Calculated properties

| Compound | Symmetry | Case | Method | Remark | Electronic DOS in a window of about ±0.2 eV centered on the Fermi energy [states/eV per atom] |
|---|---|---|---|---|---|
| Ca$_2$Ag$_6$Zn | P$\bar{3}$m1 | - | HSE06 | doubtful | 0.196 |
| Nb2RhS6 | C2/m | sheet, 1 layer | LDA | - | 0.329 |
| Nb$_4$N$_5$(100) surface | I4/m | 10.2 Å thin film | PBEsol | - | 0.329 |
| beta-uranium disilicide(11$\bar{2}$0) surface | - | 8.0 Å thin film | PBEsol+SOC | - | 2.060 |